Simulation summary

formula	symmetry	system	method	result
LaAl12	I4/mmm	(110) surface	r2SCAN	specific surface energy 0.99 J m⁻²
YCuAs2	P4/nmm	-	r2SCAN	formation enthalpy -0.94 eV atom⁻¹
Ti4SiN3	P63/mmc	(10-10) surface	r2SCAN+rVV10	work function Φ 3.28 eV
TaVW	Imma	(121) surface	r2SCAN	specific surface energy 3.37 J m⁻²
Ni2V4O9	P-3c1	-	HSE06	computed lowest direct bandgap 1.48 eV
K6PdGe2	R-3m	-	r2SCAN	formation enthalpy -0.07 eV atom⁻¹
HfTaC	Pnma	-	r2SCAN	crystal elongation from the Wulff construction 1.05; flatness of the equilibrium crystal shape 1.055; Wulff area ratio A_{hkl}/A_total for the dominant form 34 %; average surface energy of the equilibrium crystal shape 2.66 J m⁻²; 5 nm particle formation energy -0.367 eV atom⁻¹; degree of sphericity of the equilibrium crystal habit 0.95
GeSiON2	Cm	-	r2SCAN	average volume per atom 12.7 Å³/atom